DFT results

Q: What does r2SCAN+rVV10 give for adsorption system of SiH3 on hydroxylated TiO2(001) (anatase), 4.7 terminal OH nm^-2 (molecular adsorbate, areal density 0.78 nm⁻²) (remark: a self-trapped state could be lower; the gap nearly closes, so it's sensitive to the cell and method; the real surface's reconstruction is left out; a bond of the surface opens)?
A: The net Bader charge of the adsorbate is 0.85 e, the shift in the local vacuum level above the surface upon adsorption is -0.64 eV and the unsigned net spin moment of the adsorbate by Hirshfeld population analysis is 0.00 μ_B.

Task: estimate the HSE06-D3(BJ)//r2SCAN+rVV10 result for the reaction Cl* + H* → HCl(g) (recombinative desorption) at neighbouring atoms of two dimers in one row (Ge-Cl and Ge-H) on otherwise bare Si(001)-(2×1) (2.36 nm² surface cell) (remark: r2SCAN+rVV10 missed its lab check on barriers; a state with two lone dangling bonds may have a lower, spin-polarized form).
Answer: activation barrier 1.37 eV, activation energy of the reverse reaction starting from the adsorbed products 0.02 eV and overall reaction barrier, maximum energy rise from any state to a subsequent state, including product desorption 1.77 eV